First-principles data

We ran B3LYP-D4/C-PCM on the second transition state in the aqueous cleavage of the Si-O bond of Si(OH)3-OAl(OH)3⁻ (a cluster model of a silicate of Al) by F⁻ (3 further explicit waters, etchant at 1 mol/L, associative path; at this point: Si-O breaks and 2 H transfers) (remark: continuum solvation is poor at so high a charge) and found that its distance between the central Si and the leaving O is 2.255 angstrom and its imaginary frequency (absolute value) is 162 1/cm.
We ran B3LYP-D4/C-PCM on the second transition state in the aqueous cleavage of the Si-O bond of Si(OH)2-O in the ring Si(OH)2O(SiH2O)3 (a cluster model of SiO2) by HF (3 further explicit waters, etchant at 1 mol/L, associative path; at this point: H transfer) and found that its distance between the central Si and the leaving O is 1.870 angstrom and its imaginary frequency (absolute value) is 550 1/cm.
We ran B3LYP-D4/C-PCM on the second transition state in the aqueous cleavage of the Si-O bond of SiH2(OH)-OSiH3 (a cluster model of hydrogen silsesquioxane) by H3PO4 (3 further explicit waters, etchant at 1 mol/L, associative path; at this point: Si-O breaks and H transfer) and found that its distance between the central Si and the leaving O is 1.901 angstrom and its imaginary frequency (absolute value) is 462 1/cm.
When the third transition state in the aqueous cleavage of the Si-O bond of Si(OSiH3)(OH)2-OSiH3 (a cluster model of SiO2) by acetic acid (3 further explicit waters, etchant at 1 mol/L, associative path; at this point: Si-O breaks) is calculated with B3LYP-D4/C-PCM, the distance between the central Si and the leaving O is 2.346 angstrom and the imaginary frequency (absolute value) is 123 1/cm.
When the transition state for the gas-phase silylation reaction Si(OCH3)4 + Si2H6 → CH3OSi(OCH3)(SiH3)OCH3 + SiH3OCH3 (singlet pathway) is calculated with ωB97X-D3(BJ), the Si···O separation in the nascent bond is 1.80 angstrom and the Si–O Mayer bond order (forming bond) is 0.64.
When the second intermediate in the aqueous cleavage of the Si-O bond of SiF3-OSiH3 (a cluster model of SiO2) by water (helped by H2PO4⁻) (3 further explicit waters, etchant at 1 mol/L, associative path; at this point: adduct) is calculated with B3LYP-D4/C-PCM, the distance between the central Si and the leaving O is 1.672 angstrom.
When the fifth transition state in the aqueous cleavage of the Si-O bond of SiF3-OSi(NH2)3 (a cluster model of silicon oxynitride) by HF2⁻ (3 further explicit waters, etchant at 1 mol/L, associative path; at this point: Si-F forms) is calculated with B3LYP-D4/C-PCM, the distance between the central Si and the leaving O is 1.676 angstrom, the imaginary frequency (absolute value) is 86 1/cm, the interatomic distance r(Si-F) for the developing bond is 2.782 angstrom and the angle between the forming bond and the leaving-group bond is 76 deg.
We ran B3LYP-D4/C-PCM on the intermediate in the aqueous cleavage of the Si-O bond of SiF2-O in the ring SiF2O(SiH2O)2 (a cluster model of strained SiO2) by OH⁻ (3 further explicit waters, etchant at 1 mol/L, associative path; at this point: adduct) and found that its distance between the central Si and the leaving O is 1.732 angstrom.
We ran B3LYP-D4/C-PCM on the third transition state in the aqueous cleavage of the Si-O bond of Si(OH)3-OH by NH2OH (by its O) (3 further explicit waters, etchant at 1 mol/L, associative path; at this point: Si-O breaks) and found that its distance between the central Si and the leaving O is 2.200 angstrom and its imaginary frequency (absolute value) is 110 1/cm.
When the third intermediate in the aqueous cleavage of the Si-O bond of Si(OH)2F-OSi(OH)3 (a cluster model of SiO2) by NH3 (3 further explicit waters, etchant at 1 mol/L, associative path; at this point: adduct) is calculated with B3LYP-D4/C-PCM, the distance between the central Si and the leaving O is 1.987 angstrom, the new Si–N bond length is 1.943 angstrom and the angle between the newly formed bond and the leaving-group bond is 178 deg.
When Si(OSiH3)3-OH (SiO2 cluster model) + H3PO4 + H3O⁺ at TS1 of aqueous Si-O bond cleavage (3 further explicit waters, etchant at 1 mol/L, its parts already together, associative path; at this point: Si-O forms and H transfer) is calculated with B3LYP-D4/C-PCM, the distance between the central Si and the leaving O is 1.761 angstrom, the imaginary frequency (absolute value) is 404 1/cm, the interatomic distance r(Si-O) for the developing bond is 2.040 angstrom and the angle between the forming bond and the leaving-group bond is 176 deg.
We ran B3LYP-D4/C-PCM on the first transition state in the aqueous cleavage of the Si-O bond of Si(OH)3-OH by H3PO4 (3 further explicit waters, etchant at 1 mol/L, associative path; at this point: Si-O forms) and found that its distance between the central Si and the leaving O is 1.645 angstrom, its imaginary frequency (absolute value) is 136 1/cm, its interatomic distance r(Si-O) for the developing bond is 2.198 angstrom and its angle between the forming bond and the leaving-group bond is 81 deg.
We ran B3LYP-D4/C-PCM on the third intermediate in the aqueous cleavage of the Si-O bond of SiF2-O in the ring SiF2O(SiH2O)3 (a cluster model of SiO2) by HF (3 further explicit waters, etchant at 1 mol/L, associative path; at this point: adduct) and found that its distance between the central Si and the leaving O is 1.698 angstrom.
We ran ωB97X-D3(BJ) on the gas-phase reaction Si(OCH3)3(CH2CH2CH3) + cyclo[CH2SiH2CH2SiH2] → Si(OCH3)2(CH2CH2CH3)(CH2SiH2CH2SiH2OCH3) (second reactant: a molecular model of a carbosilane ring of two Si; surface modeled: a low-k organosilicate) and found that its r(Si–O) of the reacting bond in the first reactant is 1.64 angstrom, its first-reactant Mayer bond order for the Si–O bond that undergoes reaction is 1.21, its Si Hirshfeld charge (first reactant) is 0.51 e, its R_Si–C (reacting bond in reactant 2) is 1.89 angstrom, its Si–C Mayer bond order in the second reactant (reacting bond) is 1.03 and its Hirshfeld partial charge on Si at the reaction site of the second reactant is 0.34 e.
When the second intermediate in the aqueous cleavage of the Si-O bond of Si(OSiH3)3-OH (a cluster model of SiO2) by HF with H3PO4 (3 further explicit waters, etchant at 1 mol/L, its parts already together, associative path; at this point: adduct) is calculated with B3LYP-D4/C-PCM, the distance between the central Si and the leaving O is 1.659 angstrom, the new Si–F bond length is 1.694 angstrom and the angle between the newly formed bond and the leaving-group bond is 94 deg.
When the Si(OH)F2-OSi(OH)3 cluster model of SiO2 at the first transition state of silicon–oxygen bond scission by HF2⁻ in water (3 further explicit waters, etchant at 1 mol/L, associative path; at this point: Si-F forms and H transfer) is calculated with B3LYP-D4/C-PCM, the distance between the central Si and the leaving O is 1.605 angstrom, the imaginary frequency (absolute value) is 209 1/cm, the interatomic distance r(Si-F) for the developing bond is 2.230 angstrom and the angle between the forming bond and the leaving-group bond is 84 deg.
When the second transition state in the aqueous cleavage of the Si-O bond of Si(OH)3-OB(OH)3⁻ (a cluster model of borosilicate glass) by HF with H3O⁺ (3 further explicit waters, etchant at 1 mol/L, its parts already together, associative path; at this point: H transfer) is calculated with B3LYP-D4/C-PCM, the distance between the central Si and the leaving O is 1.626 angstrom and the imaginary frequency (absolute value) is 436 1/cm.
When the first intermediate in the aqueous cleavage of the Si-O bond of Si(OH)F2-OH by HF (3 further explicit waters, etchant at 1 mol/L, associative path; at this point: adduct) is calculated with B3LYP-D4/C-PCM, the distance between the central Si and the leaving O is 1.686 angstrom.
We ran B3LYP-D4/C-PCM on the second activated complex formed when an aqueous OH⁻ ion cleaves the silicon–oxygen bond of the SiO2 model compound Si(OH)2F-OSi(OH)3 (2 further explicit waters, etchant at 1 mol/L, associative path; at this point: Si-O breaks) and found that its distance between the central Si and the leaving O is 2.336 angstrom and its imaginary frequency (absolute value) is 128 1/cm.
When the first intermediate in the aqueous cleavage of the Si-O bond of Si(OH)2-O in the ring Si(OH)2O(SiH2O)2 (a cluster model of strained SiO2) by H3PO4 (3 further explicit waters, etchant at 1 mol/L, associative path; at this point: adduct) is calculated with B3LYP-D4/C-PCM, the distance between the central Si and the leaving O is 1.667 angstrom.
When the first transition state in the aqueous cleavage of the Si-O bond of Si(OH)2F-OSi(OH)3 (a cluster model of SiO2) by NH2O⁻ (3 further explicit waters, etchant at 1 mol/L, associative path; at this point: Si-O forms and H transfer) is calculated with B3LYP-D4/C-PCM, the distance between the central Si and the leaving O is 1.639 angstrom, the imaginary frequency (absolute value) is 181 1/cm, the interatomic distance r(Si-O) for the developing bond is 2.336 angstrom and the angle between the forming bond and the leaving-group bond is 85 deg.
We ran B3LYP-D4/C-PCM on the second transition state in the aqueous cleavage of the Si-O bond of Si(OSiH3)2(CH3)-OSiH3 (a cluster model of a low-k organosilicate) by H3PO4 (3 further explicit waters, etchant at 1 mol/L, associative path; at this point: Si-O breaks and H transfer) and found that its distance between the central Si and the leaving O is 1.841 angstrom and its imaginary frequency (absolute value) is 170 1/cm.
When the intermediate in the aqueous cleavage of the Si-O bond of SiH2(OSiH3)-OSiH3 (a cluster model of hydrogen silsesquioxane) by HF (3 further explicit waters, etchant at 1 mol/L, associative path; at this point: adduct) is calculated with B3LYP-D4/C-PCM, the distance between the central Si and the leaving O is 1.860 angstrom, the new Si–F bond length is 1.745 angstrom and the angle between the newly formed bond and the leaving-group bond is 178 deg.
We ran B3LYP-D4/C-PCM on the second transition state in the aqueous cleavage of the Si-O bond of Si(OH)3-OSiH3 (a cluster model of SiO2) by acid hydrolysis with H3O⁺ (3 further explicit waters, etchant at 1 mol/L, associative path; at this point: Si-O breaks and H transfer) and found that its distance between the central Si and the leaving O is 1.963 angstrom and its imaginary frequency (absolute value) is 476 1/cm.